DFT results

At the DFT-r2SCAN level, Tl2BaCr2O8 in #166 shows a K/μ of 3.84, a speed of sound (longitudinal) of 3.09 km/s, a transverse acoustic velocity of 1.36 km/s, an average speed of sound of 1.53 km/s, a Θ_D of 180 K and a minimal lattice thermal conductivity (k_min) of 0.50 W/(m·K).
At the r2SCAN+rVV10 level, In3SbTe2 in #139 (remark: metallic, and in good metals electrons carry most of the heat) shows a K/μ of 2.03, a speed of sound (longitudinal) of 3.59 km/s, a transverse acoustic velocity of 1.95 km/s, an average speed of sound of 2.18 km/s, a Θ_D of 212 K and a minimal lattice thermal conductivity (k_min) of 0.44 W/(m·K).
At the DFT-r2SCAN level, Sr3Mg7In4 in #12 (remark: metallic, and in good metals electrons carry most of the heat) shows a K/μ of 1.59, a speed of sound (longitudinal) of 4.15 km/s, a transverse acoustic velocity of 2.43 km/s, an average speed of sound of 2.69 km/s, a Θ_D of 264 K and a minimal lattice thermal conductivity (k_min) of 0.55 W/(m·K).
According to r2SCAN+rVV10, La6Sb2TeSe3 in #12 (remark: metallic, and in good metals electrons carry most of the heat) has a K/μ of 1.86, a speed of sound (longitudinal) of 4.22 km/s, a transverse acoustic velocity of 2.36 km/s, an average speed of sound of 2.63 km/s, a Θ_D of 248 K and a minimal lattice thermal conductivity (k_min) of 0.50 W/(m·K).
At the DFT-r2SCAN level, Ti2MoP2 in P4/mbm (remark: metallic, and in good metals electrons carry most of the heat) shows a K/μ of 1.68, a speed of sound (longitudinal) of 7.36 km/s, a transverse acoustic velocity of 4.24 km/s, an average speed of sound of 4.70 km/s, a Θ_D of 580 K and a minimal lattice thermal conductivity (k_min) of 1.5 W/(m·K).
At the DFT-r2SCAN level, ScMgAu2Si2 in #187 (remark: metallic, and in good metals electrons carry most of the heat) shows a K/μ of 1.88, a speed of sound (longitudinal) of 4.82 km/s, a transverse acoustic velocity of 2.69 km/s, an average speed of sound of 2.99 km/s, a Θ_D of 343 K and a minimal lattice thermal conductivity (k_min) of 0.84 W/(m·K).
According to r2SCAN+rVV10, C9H12INO3 in P21 has a K/μ of 2.60, a speed of sound (longitudinal) of 3.51 km/s, a transverse acoustic velocity of 1.77 km/s, an average speed of sound of 1.98 km/s, a Θ_D of 274 K and a minimal lattice thermal conductivity (k_min) of 0.84 W/(m·K).
According to DFT-r2SCAN, HfBe in #63 (remark: metallic, and in good metals electrons carry most of the heat) has a K/μ of 1.60, a speed of sound (longitudinal) of 4.72 km/s, a transverse acoustic velocity of 2.76 km/s, an average speed of sound of 3.06 km/s, a Θ_D of 365 K and a minimal lattice thermal conductivity (k_min) of 0.92 W/(m·K).
According to DFT-r2SCAN, Pt2Zn3Al in #227 (remark: metallic, and in good metals electrons carry most of the heat) has a K/μ of 3.38, a speed of sound (longitudinal) of 4.21 km/s, a transverse acoustic velocity of 1.94 km/s, an average speed of sound of 2.19 km/s, a Θ_D of 262 K and a minimal lattice thermal conductivity (k_min) of 0.73 W/(m·K).
According to DFT-r2SCAN, Ca2Rh2GaSn3 in #8 (remark: metallic, and in good metals electrons carry most of the heat) has a K/μ of 1.97, a speed of sound (longitudinal) of 4.25 km/s, a transverse acoustic velocity of 2.34 km/s, an average speed of sound of 2.61 km/s, a Θ_D of 280 K and a minimal lattice thermal conductivity (k_min) of 0.64 W/(m·K).
At the DFT-r2SCAN level, Li2ZrSe3 in #12 shows a K/μ of 1.53, a speed of sound (longitudinal) of 4.17 km/s, a transverse acoustic velocity of 2.46 km/s, an average speed of sound of 2.73 km/s, a Θ_D of 296 K and a minimal lattice thermal conductivity (k_min) of 0.67 W/(m·K).
According to DFT-r2SCAN, RuRh2Pd2 in P-3m1 (remark: metallic, and in good metals electrons carry most of the heat) has a K/μ of 2.48, a speed of sound (longitudinal) of 5.52 km/s, a transverse acoustic velocity of 2.83 km/s, an average speed of sound of 3.17 km/s, a Θ_D of 390 K and a minimal lattice thermal conductivity (k_min) of 1.1 W/(m·K).
At the DFT-r2SCAN level, ScTiNi in Pnma (remark: metallic, and in good metals electrons carry most of the heat) shows a K/μ of 2.63, a speed of sound (longitudinal) of 5.83 km/s, a transverse acoustic velocity of 2.93 km/s, an average speed of sound of 3.28 km/s, a Θ_D of 382 K and a minimal lattice thermal conductivity (k_min) of 0.99 W/(m·K).
At the DFT-r2SCAN level, spinel CdCr2Se4 shows a K/μ of 2.61, a speed of sound (longitudinal) of 4.44 km/s, a transverse acoustic velocity of 2.24 km/s, an average speed of sound of 2.51 km/s, a Θ_D of 265 K and a minimal lattice thermal conductivity (k_min) of 0.62 W/(m·K). Experiment gives it a Debye temperature of 360 K (spinel, 90 K).
At the r2SCAN+U level, CuMg14CoO16 in #47 shows a K/μ of 1.39, a speed of sound (longitudinal) of 9.10 km/s, a transverse acoustic velocity of 5.52 km/s, an average speed of sound of 6.10 km/s, a Θ_D of 863 K and a minimal lattice thermal conductivity (k_min) of 2.5 W/(m·K).
At the DFT-r2SCAN level, Y2Mn2Si2C in C2/m (remark: metallic, and in good metals electrons carry most of the heat) shows a K/μ of 1.47, a speed of sound (longitudinal) of 6.09 km/s, a transverse acoustic velocity of 3.64 km/s, an average speed of sound of 4.02 km/s, a Θ_D of 471 K and a minimal lattice thermal conductivity (k_min) of 1.1 W/(m·K).
At the DFT-r2SCAN level, Y4Ni3Ge in #25 (remark: metallic, and in good metals electrons carry most of the heat) shows a K/μ of 3.21, a speed of sound (longitudinal) of 4.35 km/s, a transverse acoustic velocity of 2.04 km/s, an average speed of sound of 2.30 km/s, a Θ_D of 248 K and a minimal lattice thermal conductivity (k_min) of 0.62 W/(m·K).
At the DFT-r2SCAN level, Sc5InGa4 in #123 (remark: metallic, and in good metals electrons carry most of the heat) shows a K/μ of 2.30, a speed of sound (longitudinal) of 4.88 km/s, a transverse acoustic velocity of 2.56 km/s, an average speed of sound of 2.86 km/s, a Θ_D of 317 K and a minimal lattice thermal conductivity (k_min) of 0.77 W/(m·K).
At the r2SCAN+U level, Nb9WO25 in C2 shows a K/μ of 2.40, a speed of sound (longitudinal) of 7.19 km/s, a transverse acoustic velocity of 3.72 km/s, an average speed of sound of 4.16 km/s, a Θ_D of 517 K and a minimal lattice thermal conductivity (k_min) of 1.4 W/(m·K).
At the r2SCAN+rVV10 level, CH3O7PrS in #78 shows a K/μ of 1.87, a speed of sound (longitudinal) of 4.69 km/s, a transverse acoustic velocity of 2.62 km/s, an average speed of sound of 2.92 km/s, a Θ_D of 395 K and a minimal lattice thermal conductivity (k_min) of 1.1 W/(m·K).
At the r2SCAN+rVV10 level, C6H4Cl2CuN2S in #11 shows a K/μ of 2.37, a speed of sound (longitudinal) of 3.77 km/s, a transverse acoustic velocity of 1.96 km/s, an average speed of sound of 2.19 km/s, a Θ_D of 283 K and a minimal lattice thermal conductivity (k_min) of 0.81 W/(m·K).
According to DFT-r2SCAN, NdNi4B in #191 (remark: metallic, and in good metals electrons carry most of the heat) has a K/μ of 2.11, a speed of sound (longitudinal) of 5.60 km/s, a transverse acoustic velocity of 3.02 km/s, an average speed of sound of 3.37 km/s, a Θ_D of 431 K and a minimal lattice thermal conductivity (k_min) of 1.2 W/(m·K).
According to DFT-r2SCAN, CaPd4Ag in #216 (remark: metallic, and in good metals electrons carry most of the heat) has a K/μ of 2.59, a speed of sound (longitudinal) of 4.50 km/s, a transverse acoustic velocity of 2.27 km/s, an average speed of sound of 2.55 km/s, a Θ_D of 292 K and a minimal lattice thermal conductivity (k_min) of 0.74 W/(m·K).
According to DFT-r2SCAN, Pd2IrO6 in #58 (remark: metallic, and in good metals electrons carry most of the heat) has a K/μ of 2.25, a speed of sound (longitudinal) of 6.14 km/s, a transverse acoustic velocity of 3.24 km/s, an average speed of sound of 3.63 km/s, a Θ_D of 491 K and a minimal lattice thermal conductivity (k_min) of 1.5 W/(m·K).